MoOI4 on Si-terminated hexagonal MoSi2(10-11) was studied in rev-vdW-DF2, where its r(Mo–O) within the adsorbate equals 2.31 angstrom.